compound  system  theory  remark  uncorrected ΔE_ox (stoichiometric → oxidised interface, vs. O2 at 0 K) [eV per O added]
a shorted capacitor of polar (Pca21) Hf0.5Zr0.5O2 (001) between Si-ended CoSi2(001) electrodes  8 cation planes thick, ordered alloy, fluorite-type CoSi2 strained to fit the film, abrupt single-domain model, polarization counted from cubic fluorite, with 1 O added for each outermost cation at its top interface, polarized away from the top interface  PBEsol on r2SCAN+rVV10 geometries  not checked against measurements; the electrode is strained by up to 5.1%; includes any change in the interface's reconstruction  -4.16